DFT results

With r2SCAN meta-GGA, we obtain for tetragonal SrCu4P2 (P42/mnm, No. 136) a 4d-projected local density of states at the Fermi level per eV per strontium atom of 0.13, a 3d-projected local density of states at the Fermi level per eV per copper atom of 0.094 and a 3p-projected local density of states at the Fermi level per eV per phosphorus atom of 0.26. Calculations on orthorhombic Y3Ag4Ge4 (Immm, No. 71) with r2SCAN meta-GGA yield a real part of the dielectric constant at a wavelength of 633 nm of 8.3 and an absorptive part ε_2 of the complex permittivity for 633 nm light of 18. Calculations on Sc10C3Bi4 (I4/mmm) with r2SCAN meta-GGA yield a minimum Sc–C interatomic distance of 2.22 angstrom and a minimum Sc–Bi interatomic distance of 3.09 angstrom. Calculations on CaCu2O3 (Pmmn) with r2SCAN meta-GGA yield a mean atoms-in-molecules (AIM) charge on Ca of 1.58 e, a mean atoms-in-molecules (AIM) charge on Cu of 1.06 e and a mean atoms-in-molecules (AIM) charge on O of -1.23 e. With r2SCAN meta-GGA, we obtain for Zr3SnN (Cmcm) a perceptual lightness L* of 74, a CIELAB a* (+ red, − green) of 2, a CIE b* of 3 and a chroma (C*_ab) of 3. With r2SCAN meta-GGA, we obtain for monoclinic RbGdP4O12 (P21/c, No. 14) a magnetic moment of 0.39 Bohr magnetons per atom. With r2SCAN meta-GGA, we obtain for orthorhombic Ba2Zn3Sn (Fmmm, No. 69) a bulk modulus of 35 GPa. With r2SCAN meta-GGA, we obtain for monoclinic Na3Ca2TcO6 (C2/m, No. 12) an enthalpy of formation of -2.26 eV per atom. Calculations on C8H6Cu2I2N2 (P21/c) with r2SCAN+rVV10 yield a DOS effective mass m*_DOS (holes) of 6.7 m_0, an effective valence band density of states (300 K) of 4.4e+20 cm^-3 and an energy separation ΔE to the next valence band of 0.00 eV. With r2SCAN meta-GGA, we obtain for monoclinic RaCl2·2H2O (P21/c, No. 14) an average volume per atom of 15.4 Å³/atom. With r2SCAN meta-GGA, we obtain for orthorhombic Ta2Nb3W (Cmmm, No. 65) a C44 of 39.4 GPa, a C55 of 37.7 GPa and a C66 of 64.4 GPa. With HSE06 hybrid DFT, we obtain for monoclinic Na3Pm2AcS6 (C2/m, No. 12) (remark: 4f levels left out) a calculated band gap of 3.22 eV.